Simulation summary

formula, space group, case, functional, result
Ta2IrRu5Si4, No. 139, -, MACE-MPA-0 (machine-learned potential), formation energy -0.6 eV per atom
BaAg3In4, No. 123, "point defect v_In[0], 32-atom host supercell, chemical potentials taken from the elemental phases", MACE-MPA-0 (machine-learned potential), formation energy 1.0 eV
Te2SeO7, Pmn21, "sheet, 2 layers", r²SCAN, ionization energy 8.4 eV
La5NO2Se4, No. 12, -, r²SCAN, hole mass (harmonic mean over directions) 2.165 m_e